{"formula": "copper zinc iodide (CuZnI3)", "sg": "C2221", "xc": "r2SCAN+rVV10", "shear modulus G [GPa]": 12, "E-modulus [GPa]": 31}
{"formula": "CsFe2O3Cl", "sg": "R3m", "xc": "DFT-PBE", "volume per atom [Å^3/atom]": 27.4}
{"formula": "potassium molybdenum sulfide (KMo3S3)", "sg": "P63/m", "xc": "HSEsol", "magnetic moment [Bohr magnetons per atom]": 0.04}
{"formula": "CeMgAg2 intermetallic", "sg": "Fm-3m", "xc": "DFT-PBE", "largest site-resolved magnetic moment [μ_B]": 0.81, "magnetization [T]": 0.00, "absolute spin polarisation at the Fermi level [%]": 0.0, "ferromagnetic stabilization energy relative to the lowest competing magnetic order [meV per magnetic atom]": -8}
{"formula": "manganese bromide (MnBr2)", "sg": "P2/m", "xc": "r2SCAN+rVV10", "volume per atom [Å^3/atom]": 25.6}
{"formula": "Y3RhIr2Sn3 intermetallic", "sg": "P-62m", "case": "no spin", "xc": "DFT-r2SCAN", "shear modulus G [GPa]": 51, "E-modulus [GPa]": 134}
{"formula": "HfRh3 intermetallic", "sg": "Pm-3m", "xc": "DFT-PBE", "shear modulus G [GPa]": 115.1, "E-modulus [GPa]": 294}
{"formula": "InPO4", "sg": "I-4", "xc": "DFT-r2SCAN", "heat of formation [eV/atom]": -2.13}